P-6m2 InSe (0001)/Fm-3m GeTe (111); r2SCAN+rVV10 with HSE06 band edges; valence offset (film less substrate): -1.11 eV; conduction offset (film less substrate): -0.29 eV
P4_12_12 TeO2 (101)/P-31m CaSb2O6 (11-20); r2SCAN+rVV10 with HSE06 band edges; valence offset (film less substrate): 1.56 eV; conduction offset (film less substrate): 0.88 eV
I-42d CuInS2(110) on F-43m BeTe(110); r2SCAN+rVV10 with dielectric-dependent hybrid r2SCAN band edges; valence offset (film less substrate): -0.18 eV
F-43m BeTe (100)/P-4m2 InGaP2 (001) [zincblende (100)], coincidence cell 4; r2SCAN+rVV10 with dielectric-dependent hybrid r2SCAN band edges (remark: not checked against measurements); valence offset (film less substrate): 0.37 eV; conduction offset (film less substrate): 1.20 eV
I-42d CuInSe2 (110)/I-42d ZnSnP2 (110); r2SCAN+rVV10 with HSE06 band edges (remark: not checked against measurements); valence offset (film less substrate): 0.06 eV; conduction offset (film less substrate): -0.91 eV
P6_3/mmc BaAgSb (10-10)/P-4m2 CdZnTe2 (100) [zincblende (110)]; r2SCAN+rVV10 with HSE06 band edges; valence offset (film less substrate): 1.16 eV; conduction offset (film less substrate): -0.01 eV
R-3m CuRhO2 (01-12)/I-42m Cu2ZnSiTe4 (001); r2SCAN+rVV10 with HSE06 band edges; valence offset (film less substrate): -0.68 eV; conduction offset (film less substrate): 0.74 eV
Fd-3m Y2Ti2O7 (110)/Cmcm MgTi2O5 (001); r2SCAN+rVV10 with HSE06 band edges; valence offset (film less substrate): 0.12 eV; conduction offset (film less substrate): 0.17 eV
F-43m ZnS (100)/F-43m CuCl (100), coincidence cell 2; HSE06 (remark: not checked against measurements); valence offset (film less substrate): -1.40 eV; conduction offset (film less substrate): -0.35 eV
Fd-3m Si (111)/P3_121 GaAsO4 (0001); r2SCAN+rVV10 with HSE06 band edges; valence offset (film less substrate): 3.76 eV; conduction offset (film less substrate): -0.43 eV
P-4m2 Si3Ge(112) [diamond structure (110)] on P-4m2 AlGaAs2(100) [zincblende (110)], fit 2; r2SCAN+rVV10 with dielectric-dependent hybrid r2SCAN band edges (remark: not checked against measurements); valence offset (film less substrate): 0.51 eV; conduction offset (film less substrate): -0.55 eV
F-43m ZnS(110) on F-43m TbNiSb(110); r2SCAN+rVV10 with HSE06 band edges (remark: 4f levels left out); valence offset (film less substrate): -1.71 eV; conduction offset (film less substrate): 1.24 eV